Simulation summary

Q: What does r²SCAN+rVV10 give for C8H20AlN3 [#2]?
A: The number of 2p electrons per nitrogen atom in filled states is 3.4, the nitrogen 2p band centre (filled states only, valence band top at zero) is -4.40 eV, the number of 1s electrons per hydrogen atom in filled states is 0.7, the hydrogen 1s band centre (filled states only, valence band top at zero) is -5.43 eV, the number of 3p electrons per aluminum atom in filled states is 1.1 and the aluminum 3p band centre (filled states only, valence band top at zero) is -2.90 eV.

Q: What does r²SCAN+rVV10 give for K2IrBr4Cl2 [#12]?
A: The modulus of the chlorine nuclear quadrupole coupling e²Qq/h is 39.7 MHz and the maximum chlorine nuclear quadrupole resonance (NQR) frequency is 20.2 MHz.